Simulation summary

1. alpha-Al2O3 (space group R-3c), Si on Al's site next to Y on Al's site, charge 0, spin 1/2, about C3 symmetry, nucleus: O with 2 Al at 1.77 to 1.79 Å and 1 Y at 2.17 Å, 2.35 Å from the atom with the most spin, mean of 3 alike: DFT-HSE06 (remark: this charge is never the stable one) ¹⁷O hyperfine coupling (A_xx + A_yy + A_zz)/3 -82.7 MHz, ¹⁷O anisotropic HFCC A_aniso (A∥ = A_iso + 2A_aniso) -15.6 MHz, electric quadrupole interaction constant eQV_zz/h of O-17 -3.15 MHz, asymmetry parameter of the electric-field-gradient (EFG) tensor 0.78, N↑ − N↓ in the atom's Voronoi cell 0.106 electrons, N_s↑ − N_s↓ in the atom's PAW sphere 0.009 electrons
2. monoclinic gallium sesquioxide, zinc–sulfur complex (ZnGa–SO), charge 0, spin 1/2, on the Ga site with 4 O at a mean 1.84 Å and the O site with 3 Ga at a mean 1.91 Å, about Cs symmetry, nucleus: O with 3 Ga at 1.84 to 1.94 Å, 3.08 Å from the atom with the most spin, mean of 2 alike: DFT-HSE06 (remark: this charge is never the stable one) ¹⁷O hyperfine coupling (A_xx + A_yy + A_zz)/3 -5.84 MHz, ¹⁷O anisotropic HFCC A_aniso (A∥ = A_iso + 2A_aniso) -3.32 MHz, electric quadrupole interaction constant eQV_zz/h of O-17 6.88 MHz, asymmetry parameter of the electric-field-gradient (EFG) tensor 0.05, N↑ − N↓ in the atom's Voronoi cell 0.020 electrons, N_s↑ − N_s↓ in the atom's PAW sphere 0.001 electrons
3. baddeleyite-type HfO2, Tc on Hf's site, charge -2, spin 1/2, about C1 symmetry, nucleus: O with 3 Hf at 2.10 to 2.19 Å and 1 Tc at 2.33 Å, 2.33 Å from the atom with the most spin: DD-PBE0 on HSE06 geometries ¹⁷O hyperfine coupling (A_xx + A_yy + A_zz)/3 -8.56 MHz, ¹⁷O anisotropic HFCC A_aniso (A∥ = A_iso + 2A_aniso) -1.66 MHz, electric quadrupole interaction constant eQV_zz/h of O-17 -1.05 MHz, N↑ − N↓ in the atom's Voronoi cell 0.010 electrons
4. rock-salt magnesium monoxide, vacancy–lithium complex (VMg–LiMg), charge 0, spin 1/2, about C2v symmetry, nucleus: O with 1 O at 1.33 Å, 1 Li at 2.07 Å and 2 Mg at 2.32 Å, with the most spin, mean of 2 alike: PBEsol on HSE06 geometries ¹⁷O hyperfine coupling (A_xx + A_yy + A_zz)/3 -22.5 MHz, ¹⁷O anisotropic HFCC A_aniso (A∥ = A_iso + 2A_aniso) -71.6 MHz, N↑ − N↓ in the atom's Voronoi cell 0.417 electrons
5. diamond-cubic Ge (space group Fd-3m), N on Ge's site next to interstitial O, at the measured lattice, charge 0, spin 1/2, about C1 symmetry, nucleus: O with 2 Ge at 1.77 to 1.80 Å, part of the defect, 3.48 Å from the atom with the most spin: DFT-HSE06 (remark: rough, as it's sensitive to the k-mesh) ¹⁷O hyperfine coupling (A_xx + A_yy + A_zz)/3 -2.67 MHz, ¹⁷O anisotropic HFCC A_aniso (A∥ = A_iso + 2A_aniso) -0.74 MHz
6. rutile SnO2 (space group P42/mnm), Mo on Sn's site, charge +1, spin 1/2, about D2h symmetry, nucleus: O with 3 Sn at 2.05 to 2.08 Å, 3.8 Å from the atom with the most spin, mean of 4 alike: DD-PBE0 on HSE06 geometries ¹⁷O hyperfine coupling (A_xx + A_yy + A_zz)/3 -6.32 MHz, ¹⁷O anisotropic HFCC A_aniso (A∥ = A_iso + 2A_aniso) -1.11 MHz, electric quadrupole interaction constant eQV_zz/h of O-17 6.69 MHz, N↑ − N↓ in the atom's Voronoi cell 0.006 electrons
7. cubic yttrium sesquioxide (space group Ia-3), iron substituting for yttrium (FeY), charge -2, spin 3/2, on the Y site with 6 O at a mean 2.28 Å, about C1 symmetry, nucleus: O with 3 Y at 2.17 to 2.23 Å, 2.84 Å from the atom with the most spin: DFT-HSE06 ¹⁷O hyperfine coupling (A_xx + A_yy + A_zz)/3 -2.14 MHz, ¹⁷O anisotropic HFCC A_aniso (A∥ = A_iso + 2A_aniso) -1.26 MHz, electric quadrupole interaction constant eQV_zz/h of O-17 -0.82 MHz, asymmetry parameter of the electric-field-gradient (EFG) tensor 0.59, N↑ − N↓ in the atom's Voronoi cell 0.014 electrons, N_s↑ − N_s↓ in the atom's PAW sphere 0.001 electrons
8. wurtzite ZnO (space group P63mc), Cu on Zn's site next to interstitial Li, charge +1, spin 1/2, about C1 symmetry, nucleus: O with 1 Cu at 1.96 Å and 3 Zn at 2.00 to 2.02 Å, 1.96 Å from the atom with the most spin: PBEsol on HSE06 geometries ¹⁷O hyperfine coupling (A_xx + A_yy + A_zz)/3 -29.0 MHz, ¹⁷O anisotropic HFCC A_aniso (A∥ = A_iso + 2A_aniso) -18.4 MHz, electric quadrupole interaction constant eQV_zz/h of O-17 -2.45 MHz, N↑ − N↓ in the atom's Voronoi cell 0.112 electrons
9. m-zirconium(IV) oxide, tantalum–chlorine complex (TaZr–ClO), charge -1, spin 1/2, on the O site with 3 Zr at a mean 2.09 Å, about C1 symmetry, nucleus: O with 2 Zr at 2.06 to 2.13 Å and 1 Ta at 2.09 Å, 2.09 Å from the atom with the most spin: DD-PBE0 on HSE06 geometries (remark: this charge is never the stable one) ¹⁷O hyperfine coupling (A_xx + A_yy + A_zz)/3 2.49 MHz, ¹⁷O anisotropic HFCC A_aniso (A∥ = A_iso + 2A_aniso) -2.62 MHz, N↑ − N↓ in the atom's Voronoi cell 0.025 electrons
10. quartz-type germanium(IV) oxide, silicon–fluorine complex (SiGe–FO), charge 0, spin 1/2, about C1 symmetry, nucleus: O with 2 Ge at 1.74 to 1.77 Å, 1.77 Å from the atom with the most spin: r²SCAN on HSE06 geometries (remark: this charge is never the stable one; in a test radical the isotropic part was over 25% off the all-electron value) ¹⁷O hyperfine coupling (A_xx + A_yy + A_zz)/3 -88.0 MHz, ¹⁷O anisotropic HFCC A_aniso (A∥ = A_iso + 2A_aniso) -19.7 MHz
11. alpha-quartz silicon(IV) oxide, hafnium–aluminum complex (HfSi–AlSi), charge 0, spin 1/2, about C1 symmetry, nucleus: O with 1 Al at 1.79 Å and 1 Hf at 2.01 Å, with the most spin: r²SCAN on HSE06 geometries (remark: HSE06, which gave the structure, may spread the hole too far; in a test radical the isotropic part was over 25% off the all-electron value) ¹⁷O hyperfine coupling (A_xx + A_yy + A_zz)/3 -74.2 MHz, ¹⁷O anisotropic HFCC A_aniso (A∥ = A_iso + 2A_aniso) -90.2 MHz
12. hexagonal lanthanum sesquioxide (space group P-3m1), germanium substituting for lanthanum (GeLa), charge 0, spin 1/2, about C3v symmetry, nucleus: O with 5 La at 2.39 to 2.84 Å, 3.39 Å from the atom with the most spin, mean of 3 alike: PBEsol on HSE06 geometries (remark: this charge is never the stable one) ¹⁷O hyperfine coupling (A_xx + A_yy + A_zz)/3 -4.28 MHz, ¹⁷O anisotropic HFCC A_aniso (A∥ = A_iso + 2A_aniso) -1.06 MHz, electric quadrupole interaction constant eQV_zz/h of O-17 1.34 MHz, N↑ − N↓ in the atom's Voronoi cell 0.015 electrons
13. HfZrO4 (space group Pc), Al on Hf's site next to N on O's site, polar orthorhombic phase, Hf and Zr in alternate (001) planes, charge -1, spin 1/2, on the O site with 2 Hf and 1 Zr at a mean 2.11 Å, about C1 symmetry, nucleus: O with 1 Al at 1.99 Å, 1 Hf at 2.01 Å and 1 Zr at 2.14 Å, 2.64 Å from the atom with the most spin: r²SCAN on HSE06 geometries (remark: this charge is never the stable one; in a test radical the isotropic part was over 25% off the all-electron value) ¹⁷O hyperfine coupling (A_xx + A_yy + A_zz)/3 -9.43 MHz, ¹⁷O anisotropic HFCC A_aniso (A∥ = A_iso + 2A_aniso) -4.98 MHz
14. hafnon (hafnium(IV) silicate), phosphorus–boron complex (PSi–BSi), charge -1, spin 1/2, about C1 symmetry, nucleus: O with 1 P at 1.68 Å and 2 Hf at 2.11 to 2.14 Å, 1.68 Å from the atom with the most spin: DFT-HSE06 (remark: this charge is never the stable one) ¹⁷O hyperfine coupling (A_xx + A_yy + A_zz)/3 -149 MHz, ¹⁷O anisotropic HFCC A_aniso (A∥ = A_iso + 2A_aniso) -26.7 MHz, electric quadrupole interaction constant eQV_zz/h of O-17 -4.31 MHz, asymmetry parameter of the electric-field-gradient (EFG) tensor 0.66, N↑ − N↓ in the atom's Voronoi cell 0.169 electrons, N_s↑ − N_s↓ in the atom's PAW sphere 0.016 electrons